First-principles data

monoclinic Ge2N2O (C2/m, #12); DFT (PBE); shortest Ge–X distance (X any atom): 1.824 Å